Computed values

Sn4CO in P2/m by HSE06 hybrid DFT => elastic Debye temperature 188.1 K
intermetallic Y₂CoSn₃ in Cm by HSE06 hybrid DFT => density of states within about 0.2 eV of the Fermi level 0.435 states/eV per atom